Computed values

compound & system & functional & remark & result \\
\hline
the aqueous cleavage of the Si-N bond of Si(OH)F2-NHSiH3 (a cluster model of silicon nitride) by F⁻ with NH4⁺ & 3 further explicit waters, etchant at 1 mol/L, its parts already together, associative path & r2SCAN-D4/SMD//B3LYP-D4 & this method missed its lab check; ωB97M-V's Si-N barriers are far below those from measured etch rates & activation free energy at 25 °C (largest rise from the reactants or any earlier minimum) 36.9 kJ/mol; log10 of the Eyring rate constant per bond (s⁻¹) at 25 °C and 1 M preassociated etchant 6.3 \\
the aqueous cleavage of the Si-N bond of Si(OH)3-N(SiH3)2 (a cluster model of silicon nitride) by H2O2 (keeping its O-O bond) & 3 further explicit waters, etchant at 1 mol/L, associative path & ωB97M-V/C-PCM//B3LYP-D4 & this method missed its lab check; ωB97M-V's Si-N barriers are far below those from measured etch rates & activation free energy at 25 °C (largest rise from the reactants or any earlier minimum) 106.3 kJ/mol; log10 of the reaction rate per bond in 1/s from the Eyring equation at 25 °C with 1 M etchant -5.8 \\
H$_{3}$PO$_{4}$-mediated Si–O bond scission in the SiO$_{2}$ model cluster Si(OH)$_{2}$F-OSi(OH)$_{3}$ in water & 6 extra explicit H2O, [etchant] = 1 M, associative alternative to the lowest pathway found & ωB97M-V/SMD//B3LYP-D4 & this method missed its lab check & activation free energy at 25 °C (largest rise from the reactants or any earlier minimum) 59.2 kJ/mol \\
breaking of the Si–O bond by aqueous H$_{3}$PO$_{4}$ plus H$_{3}$O⁺ in a Si(NH$_{2}$)(OH)$_{2}$-OSiH$_{3}$ cluster representing silicon oxynitride & associative mechanism, not the lowest pathway located, 3 additional explicit waters, preformed etchant complex at 1 mol/L & ωB97M-V/SMD//B3LYP-D4 & this method missed its lab check & activation free energy at 25 °C (largest rise from the reactants or any earlier minimum) 56.5 kJ/mol \\